First-principles data

At the r2SCAN+rVV10 level, O-deficient orthorhombic Pca2_1 Hf0.5Zr0.5O2 with uncompensated vacancies on 3.12% of the O sites ((001) film, εxx = εyy = +2%, single SQS cell (Hf16Zr16O62)) shows an effective coordination number of Hf of 6.6, a mean bond length of Hf of 2.145 Å, an effective coordination number of Zr of 6.3, a mean bond length of Zr of 2.154 Å, an effective coordination number of O of 3.4 and a mean bond length of O of 2.149 Å. According to r2SCAN+rVV10, wurtzite Al0.67Sc0.33N co-doped with Mg (2.08% of cation sites) and Hf (2.08% of cation sites) (unstressed, disorder represented by a single Al30Sc16HfMgN48 quasirandom cell) has an effective coordination number of Hf of 4.2, a mean bond length of Hf of 2.071 Å, an effective coordination number of N of 3.8 and a mean bond length of N of 1.952 Å. According to r2SCAN+rVV10, non-polar orthorhombic (Pbcn) HfO2 with uncompensated vacancies on 4.69% of the O sites (fully relaxed Hf32O61 supercell) has an effective coordination number of Hf of 5.6, a mean bond length of Hf of 2.078 Å, an effective coordination number of O of 2.9 and a mean bond length of O of 2.079 Å. At the r2SCAN+rVV10 level, O-deficient orthorhombic Pca2_1 HfO2 with uncompensated vacancies on 1.56% of the O sites ((001)-oriented layer strained -2% along both in-plane axes, Hf32O63 cell) shows an effective coordination number of Hf of 6.7, a mean bond length of Hf of 2.114 Å, an effective coordination number of O of 3.4 and a mean bond length of O of 2.112 Å. According to r2SCAN+rVV10, polar orthorhombic HfO2 (space group Pca2₁) (film orientation (011), biaxial strain ε = -3%) has an effective coordination number of Hf of 6.8, a mean bond length of Hf of 2.111 Å, an effective coordination number of O of 3.4 and a mean bond length of O of 2.110 Å. According to r2SCAN+rVV10, perovskite SrTiO3 with 6 Hf for Ti in 8 formula units (one quasi-random cell, stress-free, space group P21) (remark: not checked against measurements) has an effective coordination number of Hf of 6, a largest displacement of Hf from its ideal site of 0.02 Å, a mean bond length of Ti of 1.954 Å, a shortest bond of Ti of 1.845 Å, an effective coordination number of Ti of 5.5 and a largest displacement of Ti from its ideal site of 0.13 Å. At the r2SCAN+rVV10 level, the antipolar Pbca phase of Hf0.5Zr0.5O2 (εxx = εyy = +2% referred to the polar phase's (001) plane, this phase's own lowest-energy orientation, one SQS realization, Hf16Zr16O64) shows an effective coordination number of Hf of 6.8, a mean bond length of Hf of 2.150 Å, an effective coordination number of Zr of 6.8, a mean bond length of Zr of 2.162 Å, an effective coordination number of O of 3.4 and a mean bond length of O of 2.153 Å. At the r2SCAN+rVV10 level, O-deficient orthorhombic Pca2_1 HfO2 with uncompensated vacancies on 3.12% of the O sites ((111)-oriented layer strained -2% along both in-plane axes, Hf32O62 cell) shows an effective coordination number of Hf of 6.6, a mean bond length of Hf of 2.114 Å, an effective coordination number of O of 3.4 and a mean bond length of O of 2.113 Å. At the r2SCAN+rVV10 level, oxygen-deficient tetragonal Hf0.5Zr0.5O2 (P42/nmc), 1.56% of O sites vacant with no charge compensation (εxx = εyy = -2% referred to the polar phase's (001) plane, this phase's own lowest-energy orientation, one SQS realization, Hf16Zr16O63) shows an effective coordination number of Hf of 6.5, a mean bond length of Hf of 2.133 Å, an effective coordination number of Zr of 6.5, a mean bond length of Zr of 2.148 Å, an effective coordination number of O of 3.3 and a mean bond length of O of 2.140 Å. At the r2SCAN+rVV10 level, monoclinic (P21/c) Hf0.5Zr0.5O2 with Se on 3.12% of the anion sites (stress-free, one quasi-random Hf16Zr16O62Se2 cell) shows an effective coordination number of Hf of 6.7, a mean bond length of Hf of 2.137 Å, an effective coordination number of Zr of 6.5, a mean bond length of Zr of 2.152 Å, an effective coordination number of O of 3.4 and a mean bond length of O of 2.142 Å. At the r2SCAN+rVV10 level, perovskite-phase SrHfO3 with Nb occupying 1 of the Hf sites and N occupying 1 of the O sites in 8 formula units (most favorable arrangement found, P1 symmetry, no external stress) (remark: not checked against measurements) shows an effective coordination number of Hf of 6, a largest displacement of Hf from its ideal site of 0.05 Å, a mean bond length of Nb of 2.004 Å, a shortest bond of Nb of 1.849 Å, an effective coordination number of Nb of 5.5 and a largest displacement of Nb from its ideal site of 0.15 Å. At the r2SCAN+rVV10 level, a (110)-oriented TiO2/HfO2 superlattice in the rutile structure (alternating 3 and 1 cation layers, zero stress, space group Pm) (remark: not checked against measurements; the rutile cell can't hold a distortion that may lower it) shows an effective coordination number of Hf of 6, a largest displacement of Hf from its ideal site of 0.01 Å and a largest displacement of O from its ideal site of 0.11 Å.